Compound & System & Method & Remark & Binding energy (positive if bound) relative to interstitial H 4.3 Å into the β-Ga2O3 (Fermi level at the VBM of β-Ga2O3) [eV] & Binding energy (positive if bound) relative to interstitial H 4.3 Å into the β-Ga2O3 (Fermi level at mid-gap of β-Ga2O3) [eV] & Binding energy (positive if bound) relative to interstitial H 4.3 Å into the β-Ga2O3 (Fermi level at the CBM of β-Ga2O3) [eV] \\
\hline
Al on Ga's site with added H near the interface of amorphous Al2O3 on β-Ga2O3(-201) & 7.0 Å on the β-Ga$_2$O$_3$ side of interface 1 & HSE06 & one site in one model; its depth differs with its charge; not checked against measurements & 0.02 & 0.02 & 0.02 \\